With RPBE on rescaled rev-vdW-DF2 geometries, we obtain for H at a subsurface interstitial site of FM Co(0001) (the most weakly bound atom of an adsorbed layer of 10.5 H atoms/nm² (5 per cell), with the others left on the surface, most stable site up to 2.15 Å deep) (remark: the same calculation in rev-vdW-DF2 missed its lab check on pure metals) a ΔE relative to on-surface H of 0.58 eV.
Calculations on F hopping along the Rh/TiN coincidence interface (Rh(111) ∥ TiN(111), N-terminated) (matched at 16:13 surface cells, rotated by 13.9°, TiN strained by -0.4% and -0.4%) with DFT-PBEsol (remark: the same calculation in r2SCAN missed its lab check; an idealized interface) yield an energy of F in the substitutional position above its ground-state configuration there of 0.00 eV and an excess energy of the F_Rh–V_Rh defect complex over the most favorable F state there of 0.28 eV.
Calculations on the (Al_Si + B_Si) complex in hafnon (hafnium silicate) (charge -1, spin 1/2, about Cs symmetry, nucleus: Al with 4 O at 1.72 to 1.73 Å, part of the defect, 3.2 Å from the atom with the most spin) with PBEsol on HSE06 geometries yield a quadrupole coupling constant CQ(²⁷Al) of -9.14 MHz and a net unpaired spin inside the atomic Voronoi polyhedron of -0.001 electrons.
Calculations on C₂H₂/m-ZrO₂(-111) (clean surface) (coverage 0.75 per nm², intact) with r²SCAN+rVV10 yield a min. d(C–Zr), adsorbate C to surface Zr of 2.30 Å, a min. d(C–O), adsorbate C to surface O of 1.40 Å, a maximum adsorption-induced C–C bond length change of 0.138 Å and a largest change in C-H bond length on adsorption of 0.031 Å.
With harmonic transition-state theory on r²SCAN+rVV10//rev-vdW-DF2, we obtain for the NO(a) → N(a) + O(a) dissociation step on the Al/Ru-terminated RuAl(110) facet (remark: the same calculation in rev-vdW-DF2 missed its lab check on barriers; the slab's lower magnetic state isn't used) a log₁₀ of the forward rate constant kf (s⁻¹) at 200 °C of 10.9, a log₁₀ of the forward rate constant kf (s⁻¹) at 300 °C of 11.1, a log₁₀ of the forward rate constant kf (s⁻¹) at 400 °C of 11.2 and a log10 of the reverse rate coefficient in s⁻¹ per surface site at 300 °C, for unit coverages of the reacting species of -10.1.
Calculations on a Zn atom (neighbours O at 2.03, 2.06, 2.11 and 2.28 Å; H at 1.65 Å; nearest metal Zn at 2.80 Å; 1.65 Å from the defect) at an O vacancy holding one H (charge -1; as H on metal; the missing O was bonded to 4 Zn; nearest metals Zn at 1.7 Å, Zn at 1.8 Å, Zn at 2.3 Å, Zn at 3.2 Å and Zn at 3.4 Å) in a-In-Zn-O (cation ratio In:Zn = 1:2) with r²SCAN ΔSCF (remark: not checked against measurements; a learned potential made the glass; it may ionize in a larger cell; metals trap two of the electrons, and in HSE06 such forms are almost never as stable as charge +1; includes a lasting rearrangement of the glass; without the cell's charged background, about 0.2 eV higher per unit of positive charge) yield a Zn 2p core-level binding energy shift relative to the Zn average in the defect-free film of 0.32 eV.
Calculations on a surface Pd atom (bonded to 9 Pd, and to C of the adsorbate; 0.2 Å above the adsorbate-free surface's top heavy atom; one of 2 alike) beside reacted GaEt3 (split into C2H5Ga (on Pd) and 2 × C2H5 (on Pd)) on adsorbate-free Pd(111) (coverage 0.95 per nm²) with RPBE ΔSCF on r²SCAN+rVV10 geometries (remark: its lab check passed, but had no case like this; other products may be lower) yield a binding energy of the Pd 3d5/2 photoemission line (zero at the Fermi level, calibrated using one measured line) of 335.82 eV and a binding energy offset of the palladium 3d5/2 photoemission peak from the substrate's own peak of 0.74 eV.
With r²SCAN-D4//ωB97X-D3(BJ), we obtain for the ligand-exchange pathway from TaH(CH₃O)₄ + AlH₃ to TaH₂(CH₃O)₃ + AlH₂(CH₃O) in the gas phase (remark: not checked against measurements) a heat of reaction ΔH at 298 K of 12.9 kJ mol⁻¹.
With harmonic transition-state theory on RPBE//rev-vdW-DF2, we obtain for the reaction RuCl2(CO)3* → RuCl2(CO)2* + CO* on Ru/Si-terminated CsCl-type RuSi(110) precovered with 6.2 CH3 per nm² (0.97 nm² cell) (remark: the surface itself rearranges; the layer rearranges into a higher form than its reference, and a lower one may exist; may be too fast, as any rise to the separated fragments isn't counted) a log10 of the unblocked reaction probability per gas-surface encounter at 300 °C (no blocking by the layer) of -28.7.
Calculations on the (S_O + Sn_Si) complex in α-quartz silica (charge +3, spin 1/2, about C1 symmetry, nucleus: O with 2 Si at 1.59 to 1.63 Å, 3.91 Å from the atom with the most spin) with r²SCAN on HSE06 geometries (remark: in a test radical the isotropic part was over 25% off the all-electron value) yield a ¹⁷O A_iso of -2.12 MHz and an axial component of the ¹⁷O hyperfine tensor, (A∥ − A_iso)/2 of -0.93 MHz.
With RPBE//rev-vdW-DF2, we obtain for CH₃ adlayer on the Rh(100) surface (1.16 nm² cell) (remark: the surface itself rearranges; at best metastable in rev-vdW-DF2; a forced packing, past saturation) an E_ads per adsorbate at 13.8 nm⁻² (average, negative = bound) of -0.35 eV.
Calculations on an isolated [0001] wire in vacuum, 0.82 nm in diameter, of Al₃Ir [P6₃/mmc] (27 atoms per repeat, as Al20Ir7, 300 K, current along the wire, by projection on atomic spheres) with DFT-r2SCAN (remark: partly reconstructed from the ideal cut) yield a proportion of the total ballistic conductance G_bal on atoms with reduced coordination of 88.0 %.
With HSE06 ΔSCF on r²SCAN+rVV10 geometries, we obtain for a C atom (in CHO; bonded to H and O, and to N of the surface) of reacted HCOOH (split into OH (on Si) and CHO (on N and Si)) on pristine (0001) facet of β-phase Si₃N₄ (coverage 0.67 per nm²) (remark: its lab check passed, but had no case like this; the surface is metastable, as it has a lower form; other products may be lower; less sure, as electrons probably drifted into a level that the hole pulls down) an EB(C 1s) (adsorbate-free surface E_vac = 0, calibrated to one experimental line) of 294.18 eV.
Calculations on solid Mn(C3HF4)(CO)5 (C3HF4 has SMILES FC(F)=[C-]C(F)F) (molecular crystal, space group P21/c, 4 formula units per primitive cell) with rev-vdW-DF2 yield a density ρ of 2.000 g/cm³, a unique-axis cell parameter of 7.738 Å and a wavenumber of the softest optical mode at Γ of 29 1/cm.
With DFT-r2SCAN, we obtain for antipolar Pbca Hf₀.₅Zr₀.₅O₂ co-doped with 6.25% Sc on the cation sublattice and 3.12% H on the anion sublattice (stress-free, one quasi-random Hf15Zr15Sc2O62H2 cell) (remark: not checked against measurements) an energy referenced to the polar Pca21 structure of -9.2 meV per formula unit.
With ωB97M-V//ωB97X-D3(BJ), we obtain for the gas-phase dissociation ZnH(NMe2)⁺ → ZnH + NMe2⁺ (rearranged) (remark: not checked against measurements) an E_diss at 0 K of 1.16 eV.
With PBEsol on HSE06 geometries, we obtain for the (F_O + La_Hf) complex in monoclinic hafnium oxide [P2₁/c] (charge +1, spin 1/2, on the O site with 3 Hf at a mean 2.08 Å, about C1 symmetry, nucleus: La with 6 O at 2.28 to 2.43 Å and 1 F at 2.32 Å, part of the defect, 2.35 Å from the atom with the most spin) (remark: the isotropic part lacks core polarization) a ¹³⁹La isotropic hyperfine coupling constant of 90.1 MHz and a ¹³⁹La dipolar hyperfine term A_dip (A∥ = A_iso + 2A_dip) of 47.3 MHz.
With ωB97M-V/SMD//B3LYP-D4, we obtain for the second intermediate in the aqueous cleavage of the Si-Si bond of SiH(OSiH3)2-SiH3 (a cluster model of silicon's native oxide) by OH⁻ with N(CH3)4⁺ (3 further explicit waters, etchant at 1 mol/L, its parts already together, associative path; at this point: with the bond broken and a new group on the center) an intrinsic atomic orbital (IAO) charge on the Si center of 1.68 e and a leaving-silicon IAO charge of -0.29 e.
Calculations on an As dangling bond (back-bonds to one As, one Ga and one In) near Al₂O₃ on In₀.₅Ga₀.₅As(001) with an As-terminated surface (1.3 Å into the In0.5Ga0.5As from interface 1, the upper As-terminated (001) face of In0.5Ga0.5As against Al2O3, total charge 0, reaction: among the atoms of As-H + HCl, a step that breaks As-H and As-H and forms H-H) with DFT-HSE06 (remark: one path at one site in one model; not checked against measurements) yield a reaction energy, ΔE of 0.90 eV.
Calculations on H_P in InAlP₂ [P-4m2] with r²SCAN with HSE06 band edges yield a transition level ε(2+/0) measured from the VBM of 0.73 eV, a transition level ε(2+/0) measured down from the CBM of 1.53 eV, a transition level ε(0/−) measured from the VBM of 1.70 eV and a transition level ε(0/−) measured down from the CBM of 0.57 eV.
With rev-vdW-DF2, we obtain for an ordered monolayer of the thiol C6H6S (R-SH → RS* + ½ H2, R = phenyl) on bare Ti(0001) substrate (3.37 molecules per nm², 1 per cell) (remark: this kind of calculation missed its lab check; r2SCAN+rVV10's magnetism here may be an artefact; a ring has leant over, and binds through its carbons; without spin, though the layer may be magnetic) a monolayer thickness (top atom of the uncoated surface to top atom of the molecules, excluding H) of 4.1 Å.
With DFT-r2SCAN, we obtain for a Zn atom (bonded to 4 O at 1.90 to 2.21 Å) in a-In-Zn-O (cation ratio In:Zn = 1:3) (defect-free, quenched sample 5) (remark: such values missed their lab check; a learned potential made the glass) a C_Q (e²qQ/h) of ⁶⁷Zn of -28.8 MHz and an electric field gradient asymmetry parameter of 0.85.
Calculations on the (Sn_Si + Crᵢ) complex in diamond cubic silicon [Fd-3m] (charge +1, spin 5/2, about C2v symmetry, nucleus: Si with 4 Si at 2.35 to 2.42 Å and 1 Cr at 2.74 Å, 2.74 Å from the atom with the most spin) with PBEsol on HSE06 geometries (remark: the isotropic part lacks core polarization) yield an isotropic hyperfine constant a(²⁹Si) of 2.06 MHz and an axial spin-dipolar term b of the ²⁹Si A-tensor (A∥ = a_iso + 2b) of -1.65 MHz.
With LAK on r²SCAN+rVV10 geometries, we obtain for 2H-MoS₂ (space group P63/mmc) with O replacing 1% of the S atoms (3.7×10²⁰ cm⁻³) (bulk layered crystal, periodic array of neutral dopants, at the undoped r2SCAN+rVV10 lattice, no spin-orbit coupling) (remark: not checked against measurements) a doped-to-undoped conduction band velocity ratio at the filling level for one electron per dopant, corrected for supercell band folding of 0.97, a Bloch spectral weight of the unfolded CB where EF would lie if each dopant donated one electron of 98 %, an O character of the conduction band at the Fermi level corresponding to one electron per dopant of 0.2 % and a CB weight on replaced host atom (undoped, at EF for n = N_dopant) of 0.3 %.